Experiment gives GaAs (F-43m) a band gap of 1.43 eV (zincblende). Within PBE0, zinc-blende GaAs (F-43m) is found to have a calculated E$_{g}$ of 1.84 eV.